Calculated properties

Task: estimate the HSE result for K₂CuAuO₄ (space group Amm2, no. 38) (on the lattice of Rb2CuAuO4).
Answer: computed band gap 2.32 eV

Task: estimate the GGA-PBEsol result for Ca2Mg4PdPt3 (space group Amm2).
Answer: computed band gap 0.00 eV

Task: estimate the OFR2 result for TiAg₂ (space group P4/nmm, no. 129).
Answer: computed band gap 0.00 eV

Task: estimate the RS-DDH+SOC result for Mg₅SSeTe₃ (space group R3m, no. 160) (-0.8% uniaxial strain along [0001]).
Answer: computed band gap 2.74 eV

Task: estimate the GGA-PBEsol result for Li₄CuNCl₂ (space group Immm, no. 71).
Answer: computed band gap 1.10 eV

Q: What does HSE give for Mg₂SnPbPAs₃ (space group P1, no. 1)?
A: The computed band gap is 0.95 eV.

Q: What does HSE12s+SOC give for In3GaAlSb5 (space group R3m) (+1.5% shear strain between [0001] and [1-100]) (remark: doubtful: the gap is so narrow that the bands may be crossed or inverted)?
A: The computed band gap is 0.13 eV.

Task: estimate the HSE result for Cs₂K₂NaLi₃Te₄ (space group Fmm2, no. 42).
Answer: computed band gap 2.87 eV

Q: What does DD-r2SCANH give for InGaAl₂P₂Sb₂ (space group P2, no. 3)?
A: The computed band gap is 1.07 eV.

Q: What does HSE03 give for CaAuCu (space group Imm2, no. 44)?
A: The computed band gap is 0.00 eV.

Q: What does PBEsol0 give for MgHg₃S₄ (space group P3m1, no. 156) (+4.5% shear strain between [1-100] and [0001])?
A: The computed band gap is 1.54 eV.

Task: estimate the HSE12s+SOC result for Ga₅Al₂P₃Sb₄ (space group R3m, no. 160) (-3% biaxial strain in the (0001) plane).
Answer: computed band gap 0.00 eV

Task: estimate the HSE result for ScY2AlN4 (space group I-4).
Answer: computed band gap 3.32 eV

Q: What does HSE give for WAlO₄ (space group Cmmm, no. 65) (-1.5% uniaxial strain along [001])?
A: The computed band gap is 0.00 eV.

Q: What does HISS+SOC give for W₂Nb (space group Cmcm, no. 63)?
A: The computed band gap is 0.00 eV.

Q: What does GGA-PBEsol give for CoCu8 (space group I4/mmm) (on the lattice of CoNi8)?
A: The computed band gap is 0.00 eV.

Q: What does HSE give for Pb₃SnTe₄ (space group P4/mmm, no. 123)?
A: The computed band gap is 0.72 eV.

Task: estimate the B3LYP result for FrCsPb₂F₆ (space group Fm3̄m, no. 225).
Answer: computed band gap 4.52 eV

Q: What does v2-sregTM give for PdRh₃ (space group P6̄m2, no. 187)?
A: The computed band gap is 0.00 eV.

Task: estimate the rVV10 result for cinnabar (HgS) (space group P3₂21, no. 154) (+1.6% biaxial strain in the (11-20) plane).
Answer: computed band gap 1.16 eV
In the lab, unstrained HgS (α (cinnabar, hexagonal), P3121) shows a band gap of 2.0 eV.

Q: What does r2SCAN-L give for Fe6BSi2 (space group P-62m)?
A: The computed band gap is 0.00 eV.

Task: estimate the DD-r2SCANH result for Ga₅P₄Sb (space group Imm2, no. 44) (+1% biaxial strain in the (100) plane, other dimensions held).
Answer: computed band gap 1.36 eV

Task: estimate the PBEsol0 result for CdAlSbSe (space group R3m, no. 160) (-2.4% biaxial strain in the (0001) plane).
Answer: computed band gap 1.65 eV

Q: What does DFT-LDA give for Pb₂ClF₅ (space group I4mm, no. 107)?
A: The computed band gap is 1.37 eV.